Simulation summary

amorphous SiO2 with 4.1 OH/nm², methoxo(methyl)bis(methylcyclopentadienyl)hafnium adsorbed on a full inhibitor layer of (dimethylamino)trimethylsilane (bound by SiMe3(NMe2) + H* → SiC3H9* + C2H7N; 2.8 per nm²), less one molecule per cell,, 1.45 nm² cell, gas at 10 Pa by transition-state theory on HSE06-D3(BJ)//r2SCAN+rVV10 (remark: not checked against measurements; one patch of a glass that a learned potential made; the slab has a lower form; with estimated vibrations) -> log₁₀ of the equilibrium fractional surface coverage of the undissociated molecule at 250 °C, reactions excluded -5.7
β-Si3N4(0001) with 6.0 Si-H and 6.0 NH per nm², HfCl4 adsorbed, 1.50 nm² cell, gas at 10 Pa by transition-state theory on rev-vdW-DF2//r2SCAN+rVV10 (remark: not checked against measurements) -> log₁₀ of the equilibrium fractional surface coverage of the undissociated molecule at 250 °C, reactions excluded -7.8
amorphous Al2O3 with 7.2 OH/nm², tricarbonyl(cycloheptatriene)molybdenum adsorbed, 1.11 nm² cell, gas at 10 Pa by transition-state theory on rev-vdW-DF2//r2SCAN+rVV10 (remark: not checked against measurements; one patch of a glass that a learned potential made; the slab has a lower form) -> log₁₀ of the equilibrium fractional surface coverage of the undissociated molecule at 250 °C, reactions excluded -6.3
W (110), bare, H2 adsorbed on a full inhibitor layer of acetic acid (bound by AcOH → C2H3O2* + ½ H2; 7.4 per nm²), 1.48 nm² cell, gas at 10 Pa by transition-state theory on r2SCAN+rVV10 (remark: this method missed its lab check on layers' densities and losses) -> log₁₀ of the equilibrium fractional surface coverage of the undissociated molecule at 250 °C, reactions excluded -7.4